Compound  System  Theory  Remark  Thermodynamic transition level ε(0/-1) relative to the 4H-SiC valence band maximum [eV]
interstitial H near the interface of SiO2 on the polar faces of 4H-SiC (model 3)  5.0 Å into the 4H-SiC from interface 1, the Si face, (0001), of 4H-SiC against SiO2, bonded to 1 C + 1 Si at charge +1, bonded to 4 Si at charge -1  TASK  one site in one model; a metastable level in HSE06; its depth differs with its charge; the same calculation in HSE06 missed its lab check  0.68